{"formula": "AlBiS3", "sg": "P2_1/c, #14", "case": "(10-1) surface plane, terminated by S over S and S", "xc": "r2SCAN+rVV10", "surface energy [J m-2]": 0.3}
{"formula": "beta-Si3N4", "sg": "P6_3/m, #176", "case": "Mg-for-Si substitution (Mg_Si), Δμ at the growth limit of lowest defect ΔHf", "xc": "r2SCAN with HSE06 band edges", "remark": "further charges may be stable", "formation energy (charge -1, Fermi level at VBM) [eV]": 6.01, "formation energy (charge -2, Fermi level at VBM) [eV]": 7.63}
{"formula": "CrTa2B2", "sg": "P4/mbm, #127", "case": "(100) surface plane, terminated by a half-occupied layer of Cr over B", "xc": "DFT-r2SCAN", "mean tensile surface stress (τ11 + τ22)/2 [N/m]": 2.8}
{"formula": "AuPd3Mg4", "sg": "R-3m, #166", "case": "(0001) surface plane, terminated by Mg over Pd and Mg", "xc": "DFT-r2SCAN", "WF [eV]": 3.4}
{"formula": "Zn3Cu2Sc2", "sg": "C2/m, #12", "case": "(001) surface plane, terminated by Zn over Sc", "xc": "DFT-r2SCAN", "surface energy [J m-2]": 1.5}
{"formula": "Zr3RhPd2Al3", "sg": "P-62m", "case": "(0001) surface, ending in Zr3Rh over Pd2Al3 and, on the other side, ending in Pd2Al3 over Zr3Rh", "xc": "DFT-r2SCAN", "γ_avg [J m-2]": 1.98, "average isotropic surface stress (positive = tensile) [N/m]": 1.8}
{"formula": "Ba3Sc2O7", "sg": "I4/mmm", "case": "(001) surface, ending in O over Ba", "xc": "DFT-r2SCAN", "WF [eV]": 4.2}
{"formula": "LuNaP2S6", "sg": "P-1, #2", "case": "(-112) surface plane, terminated by S (out of 3 S) over S, 2 S (out of 3 S) and S", "xc": "DFT-r2SCAN", "surface energy [J m-2]": 0.2}
{"formula": "CuBS2", "sg": "P2_1, #4", "case": "(10-1) surface plane, terminated by B over S, from the bulk band edges", "xc": "DFT-r2SCAN", "ionization potential [eV]": 5.7}
{"formula": "Ag2La2O2TeSe", "sg": "P4mm, #99", "case": "Te vacancy (V_Te)", "xc": "r2SCAN with HSE06 band edges", "number of unpaired electrons per defect of charge +2": 0.00, "number of unpaired electrons per defect of charge +1": 1, "number of unpaired electrons per defect of charge 0": 0.00}
{"formula": "zincite (ZnO)", "case": "H–Mg complex (H_i–Mg_Zn)", "xc": "DFT-HSE06", "total magnetic moment in charge state +1 [Bohr magnetons]": 0}
{"formula": "La2Ag3Ga", "sg": "Pmm2", "case": "(001) surface, ending in La over Ga", "xc": "DFT-r2SCAN", "WF [eV]": 2.3}
{"formula": "IrBa4O6", "sg": "R-3c, #167", "case": "(10-11) surface plane, terminated by a half-occupied layer of Ba over 2 O and, on the other side, terminated by a half-occupied layer of Ba over O", "xc": "DFT-r2SCAN", "γ_avg [J m-2]": 1.01, "average isotropic surface stress (positive = tensile) [N/m]": 0.1}
{"formula": "corundum-type In2S3", "case": "F-for-S substitution (F_S), Δμ at the growth limit of lowest defect ΔHf", "xc": "r2SCAN with HSE06 band edges", "defect formation enthalpy with the Fermi energy at midgap [eV]": -0.37}
{"formula": "SbSiTe3", "sg": "R-3, #148", "case": "As-for-Te substitution (As_Te)", "xc": "DFT-HSE06", "transition level ε(0/-1) measured from the VBM [eV]": 0.01, "transition level ε(0/-1) measured down from the CBM [eV]": 0.91}
{"formula": "wurtz-stannite CdLi2SiS4", "case": "Ag-for-Cd substitution (Ag_Cd)", "xc": "r2SCAN with HSE06 band edges", "remark": "further charges may be stable", "transition level ε(0/-1) measured from the VBM [eV]": 1.32, "transition level ε(0/-1) measured down from the CBM [eV]": 2.54}